Simulation summary

compound	theory	remark	ordinary weak-field Hall coefficient at 295 K (negative if electron-like) [×10⁻¹⁰ m³/C]	phonon-limited Hall mobility at 295 K [cm²/(V s)]
half-Heusler HfRuSb	r²SCAN + Boltzmann transport with electron-phonon scattering	this method missed its lab check on Hall coefficients for a constant mean free path	2.50	4.5